Simulation summary

trigonal Li$_5$AtCl$_4$ (space group P3m1) | r2SCAN | hole mass (in the ab plane): 0.65 m_e
monoclinic CsZnPS$_4$ (space group P2$_1$/m) | r2SCAN+rVV10 | hole mass (along b): 0.82 m_e | hole mass (at 8° from c): 2.0 m_e | hole mass (at 8° from the normal to the bc plane): 3.6 m_e
orthorhombic SmTeI (space group Pmmn) | r2SCAN+rVV10 | hole mass (along a): 0.30 m_e | hole mass (along b): 0.59 m_e | hole mass (along c): 22 m_e
C8H12Br4Se (space group P-1) | r2SCAN+rVV10 | hole mass (at 4° from the normal to the ab plane): 6.7 m_e | hole mass (at 13° from [110]): 14 m_e | hole mass (at 9° from [1−10]): 24 m_e